First-principles data

Formula	Theory	Remark	Number of Bader electrons gained by the electrode per interface area [per nm²]
Pt(111)/a-HfO2/Pt(111) sandwich structure	HSE06 hybrid DFT	one small model of the interface; run without spin	0.76
a stack of amorphous Al2O3 between Ru(0001) electrodes	r2SCAN meta-GGA	one small model of the interface	0.13